First-principles data

Q: What does r2SCAN give for Ag5 In1 [P4/mmm, tetragonal]?
A: The resistivity times mean free path, ρλ (along c) is 10.53 10⁻¹⁶ Ω m².

Q: What does SevenNet-l3i5 (machine-learned potential) give for Cu2 Ge1 S2 Te1 [Imm2, orthorhombic] (+2% uniaxial strain along [010])?
A: The volume is 21.6 Å³/atom.

Task: estimate the PBEsol result for HfAl2Mn3 [P4/mmm] (+1.8% shear strain between [100] and [001]) (remark: doubtful: it relaxed to a cell whose proportions differ from the given one's by over 8%).
Answer: net moment 0.78 μB/atom

Q: What does r2SCAN give for Cl1 Cs1 Li2 Te1 [I4mm, tetragonal]?
A: The mean electron mass is 0.45 m_e.

Task: estimate the SCAN result for W4VRu [P4/mmm].
Answer: calculated band gap 0.00 eV

Q: What does PET-OMAD-S (machine-learned potential) give for CaRhAl4Si2 [P4/mmm]?
A: The energy of formation is -0.54 eV/atom.

Task: estimate the HSE06 result for ordered Mg0.25Hg0.75Se [Pm-3m, cubic] (remark: doubtful: the cell and its end members may not have kept one structure).
Answer: energy of mixing from MgSe and HgSe in the Fm-3m structure 22.03 meV/atom

Q: What does HISS give for NbV2Al3 [C2/m]?
A: The volume is 14.8 Å³/atom.